Calculations on a single Co adatom on Ta-substituted Cu(111) (Ta in 1/4 of the top layer) with r2SCAN+rVV10 (remark: the adatom is metastable, as it's lower once it enters or rearranges the surface; functionals disagree on its spin; the added element's arrangement is assumed) yield an energy change when the adatom swaps with a surface atom of -1.116 eV.

With r2SCAN+rVV10, we obtain for charge-compensated Gd-doped tetragonal HfO2 (P42/nmc) with Gd on 12.5% of cation sites and vacancies on 3.12% of O sites (clamped to the polar phase's (001) plane at -2% biaxial strain, in its own lowest orientation, one quasi-random Hf28Gd4O62 cell) (remark: this method missed its lab check; the tetragonal cell is distorted, and is tetragonal only on average) an energy referenced to the polar Pca21 film of -18.0 meV per formula unit.